Calculated properties

Task: estimate the one-shot HSE06 on r2SCAN+rVV10 orbitals and geometries result for a free-standing (-111) film of 6 cation layers cut from monoclinic (P21/c) HfO2 (bare, doped with 1 Ca for Hf and 1 O vacancy per 44 Å² cell, dopants in the second cation layer) (remark: the same calculation in r2SCAN+rVV10 missed its lab check; includes a move of the O vacancy to the surface).
Answer: segregation energy of Ca from the film's middle, negative if favorable -0.915 eV per Ca